zinc-blende InP [F-43m], B on P's site, in the growth that favours it most by r²SCAN+rVV10 with HSE06 band edges (remark: further charges may be stable) => formation energy at the VBM for charge state 0 3.52 eV, formation energy at the VBM for charge state -1 3.63 eV, formation energy at the VBM for charge state -2 4.40 eV
orthorhombic Sr2ZrO4 [Pbam], interstitial O, in the growth that favours it most by r²SCAN with HSE06 band edges (remark: further charges may be stable) => formation energy at the VBM for charge state +1 0.39 eV, formation energy at the VBM for charge state 0 1.42 eV, formation energy at the VBM for charge state -1 3.68 eV, formation energy at the VBM for charge state -2 5.76 eV
tetragonal Ca2GeSiN4 [I-4], La incorporated on the Ca sublattice, site 2a at 0 0 0, in equilibrium with the phases into which the crystal would decompose by r²SCAN with HSE06 band edges (remark: further charges may be stable) => formation energy at the VBM for charge state +1 -1.75 eV, formation energy at the VBM for charge state -1 6.02 eV, formation energy at the VBM for charge state -2 10.59 eV, formation energy at the VBM for charge state -3 14.53 eV
trirutile magnesium tantalate, interstitial O, in the growth that favours it most by r²SCAN with HSE06 band edges (remark: further charges may be stable) => formation energy at the VBM for charge state 0 2.88 eV, formation energy at the VBM for charge state -1 5.43 eV, formation energy at the VBM for charge state -2 8.00 eV
orthorhombic In2GeS4 [Pnma], antisite S on the Ge sublattice, in the growth that favours it most by r²SCAN with HSE06 band edges (remark: further charges may be stable) => formation energy at the VBM for charge state +2 1.64 eV, formation energy at the VBM for charge state +1 2.27 eV, formation energy at the VBM for charge state 0 1.98 eV
alpha-Bi2O3 [P21/c], interstitial Li, in the growth that favours it most by r²SCAN with HSE06 band edges (remark: further charges may be stable) => formation energy at the VBM for charge state +1 -1.19 eV
orthorhombic Li4GeO4 (lithium orthogermanate) [Cmcm], antisite Li on the Ge sublattice, in the growth that favours it most by r²SCAN with HSE06 band edges => formation energy at the VBM for charge state -2 9.37 eV, formation energy at the VBM for charge state -3 14.29 eV
monoclinic SrSiN2 [P21/c], Si vacancy defect, in the growth that favours it most by r²SCAN with HSE06 band edges => formation energy at the VBM for charge state +2 2.53 eV, formation energy at the VBM for charge state +1 3.97 eV, formation energy at the VBM for charge state -1 7.43 eV, formation energy at the VBM for charge state -2 9.59 eV, formation energy at the VBM for charge state -3 11.24 eV, formation energy at the VBM for charge state -4 13.46 eV